- Li2HgSiS3Se in #8: r2SCAN+D3(BJ)-ATM (remark: without LO-TO splitting) maximum zone-center phonon frequency (no LO-TO splitting) 528 1/cm
- Cu3InSb2 in #139: DFT-PBEsol (remark: without LO-TO splitting) maximum zone-center phonon frequency (no LO-TO splitting) 218 1/cm
- In7P2As2Sb3 in #160, under uniaxial strain of -1.2% in the [0001] direction: PET-OMat-S (machine-learned potential) (remark: without LO-TO splitting) maximum zone-center phonon frequency (no LO-TO splitting) 290 1/cm
- Cd2SnGeN4 in #82: DFT-HSE06 (remark: without LO-TO splitting) maximum zone-center phonon frequency (no LO-TO splitting) 752 1/cm
- cubic Na3Sb in Fm-3m, +0.5% uniaxial strain along [001]: DFT-PBEsol (remark: without LO-TO splitting) maximum zone-center phonon frequency (no LO-TO splitting) 167 1/cm
- Pb3ZnSe2Te2 in #38: PET-OMAD-S (machine-learned potential) (remark: without LO-TO splitting) maximum zone-center phonon frequency (no LO-TO splitting) 161 1/cm
- W2RuNi in #25: PET-OMat-S (machine-learned potential) (remark: without LO-TO splitting) maximum zone-center phonon frequency (no LO-TO splitting) 220 1/cm
- LuTiSbO6 in #149: SevenNet-0 (machine-learned potential) (remark: without LO-TO splitting) maximum zone-center phonon frequency (no LO-TO splitting) 649 1/cm
- Ag2HgSnS3Se in #8, under uniaxial strain of +1% in the [010] direction: BEEF-vdW (remark: without LO-TO splitting) maximum zone-center phonon frequency (no LO-TO splitting) 300 1/cm
- RbAlSi in P-6m2, on the lattice of CsAlSi: GAM (remark: without LO-TO splitting) maximum zone-center phonon frequency (no LO-TO splitting) 424 1/cm
- LaCuS2 in #156, strained +0.75% in shear between [0001] and [1-100]: MACE-MPA-0 (machine-learned potential) (remark: without LO-TO splitting) maximum zone-center phonon frequency (no LO-TO splitting) 311 1/cm
- Na3ZnF6 in #12: DFT-HSE06 (remark: doubtful: this method may have relaxed the cell to another structure than the given one; without LO-TO splitting) maximum zone-center phonon frequency (no LO-TO splitting) 531 1/cm
- CaSnO3 in #74: DFT-PBEsol (remark: without LO-TO splitting) maximum zone-center phonon frequency (no LO-TO splitting) 720 1/cm
- Sc2HfN3 in #164: DFT-PBEsol (remark: without LO-TO splitting) maximum zone-center phonon frequency (no LO-TO splitting) 562 1/cm
- WMnCrAl in #216: DFT-r2SCAN (remark: without LO-TO splitting) maximum zone-center phonon frequency (no LO-TO splitting) 360 1/cm
- Hf2TaNbC4 in #65: PET-OMat-S (machine-learned potential) (remark: without LO-TO splitting) maximum zone-center phonon frequency (no LO-TO splitting) 714 1/cm